| Formula | Space group | Case | Method | Remark | Formation energy [eV] |
|---|---|---|---|---|---|
| Hf4ZrC5 | I4/mmm | neutral H interstitial, 50-atom cell, from the pure elements | HSE | doubtful: it includes the strain energy of another functional's geometry | 0.62 |
| ZrScP$_{2}$ | R$\bar{3}$m | v$_{Zr}^{0}$ defect, 52-atom cell, chemical potentials of the pure elements | r²SCAN | - | 4.03 |
| TaHf$_{2}$Se$_{4}$Te$_{2}$ | P3m1 | v$_{Se}^{0}$ defect (site 3 of 4), 36-atom cell, chemical potentials of the pure elements | r²SCAN | doubtful: it includes the strain energy of another functional's geometry | 3.99 |
| SrCsF$_{3}$ | P4/mbm | Sr$_{Cs}^{0}$ defect, 40-atom cell, chemical potentials of the pure elements | BLYP | doubtful: it includes the strain energy of another functional's geometry | 0.61 |
| Ca5MgZn2 | Fmmm | neutral Zn interstitial, 32-atom cell, from the pure elements | r²SCAN | - | 0.14 |
| Ir$_{6}$TaZr | P4/mmm | v$_{Ir}^{0}$ defect (site 1 of 2), 32-atom cell, chemical potentials of the pure elements | GGA-PBEsol | - | 3.34 |
| Ti$_{3}$C$_{2}$As | P6$_{3}$/mmc | v$_{C}^{0}$ defect, 48-atom cell, chemical potentials of the pure elements | r²SCAN | - | 2.36 |
| Rh$_{3}$La$_{2}$Ge | P6$_{3}$/mmc | v$_{Rh}^{0}$ defect, 36-atom cell, chemical potentials of the pure elements | r²SCAN | - | 1.85 |
| Zn$_{4}$Au$_{3}$PdBa$_{2}$ | P$\bar{4}$m2 | Au$_{Zn}^{0}$ defect (site 3 of 3), 30-atom cell, chemical potentials of the pure elements | HSE | doubtful: it includes the strain energy of another functional's geometry | 0.07 |
| LiH$_{3}$NI | P2$_{1}$ | v$_{H}^{0}$ defect (site 3 of 3), 24-atom cell, chemical potentials of the pure elements | r²SCAN+D3(BJ)-ATM | - | 2.55 |
| In$_{3}$CuAgAu | C2/m | v$_{Cu}^{0}$ defect, 36-atom cell, chemical potentials of the pure elements | HSE | doubtful: it includes the strain energy of another functional's geometry | 0.23 |
| AlGaSe$_{3}$ | - | Al$_{Ga}^{0}$ defect in a sheet, 60-atom cell, chemical potentials of the pure elements | rMS-RPBEl | doubtful: it includes the strain energy of another functional's geometry | -0.76 |
| InPd$_{4}$La$_{2}$Si$_{3}$ | P$\bar{4}$m2 | v$_{La}^{0}$ defect, 30-atom cell, chemical potentials of the pure elements | HSE | doubtful: it includes the strain energy of another functional's geometry | 4.54 |
| Cd8S7Se | R3m | neutral S interstitial, 48-atom cell, from the pure elements | r²SCAN+SOC | doubtful: it includes the strain energy of another functional's geometry | 1.71 |
| SnCd$_{4}$Se$_{5}$ | C2/m | v$_{Cd}^{0}$ defect (site 1 of 2), 30-atom cell, chemical potentials of the pure elements | MS-PBEl | doubtful: it includes the strain energy of another functional's geometry | 0.96 |
| In$_{2}$AgAuNi | P3m1 | B$_{i}^{0}$ defect, 30-atom cell, chemical potentials of the pure elements | DFT-LDA | doubtful: it includes the strain energy of another functional's geometry | 0.64 |
| MnGa4Al | I4/mcm | neutral H interstitial, 24-atom cell, from the pure elements | r²SCAN | doubtful: it includes the strain energy of another functional's geometry | 0.49 |
| Al$_{2}$Pt$_{3}$Sc | P6$_{3}$/mmc | Sc$_{Al}^{0}$ defect, 48-atom cell, chemical potentials of the pure elements | HSE | doubtful: it includes the strain energy of another functional's geometry | 0.18 |
| ZnCdSeTe | P1 | v$_{Te}^{0}$ defect (site 1 of 4), 32-atom cell, chemical potentials of the pure elements | PET-OMAD-S (machine-learned potential) | - | 2.62 |
| InGa5Al2N8 | C222 | neutral Ga-on-Al antisite, 32-atom cell, from the pure elements | HSE | - | 1.86 |
| La$_{7}$Mg | Fm$\bar{3}$m | v$_{La}^{0}$ defect (next to 10 La and 2 Mg), supercell of 32 atoms, under magnesium-rich conditions | PET-OMat-S (machine-learned potential) | - | 1.43 |
| MoOBr$_{4}$ | I4 | v$_{O}^{0}$ defect, 30-atom cell, chemical potentials of the pure elements | HSE | doubtful: it includes the strain energy of another functional's geometry | 2.48 |
| Al$_{2}$Ga$_{4}$BP$_{7}$ | R3m | v$_{Ga}^{0}$ defect (site 3 of 4), 56-atom cell, chemical potentials of the pure elements | HSE | doubtful | 4.94 |
| Cd$_{2}$RbCsP$_{2}$ | P$\bar{3}$m1 | v$_{Rb}^{0}$ defect, 24-atom cell, chemical potentials of the pure elements | PBEsol+D3 | doubtful: it includes the strain energy of another functional's geometry | 2.66 |